Calculated properties

Formula & Space group & Functional & Density [g/cm³] & Energy above competing phases [meV/atom] & Cohesive energy [eV/atom] & experiment \\
\hline
KHCO3 & P21/c & r2SCAN+rVV10 & 2.28 & -61 & 4.92 & density 2.17 g/cm³ (kalicinite) \\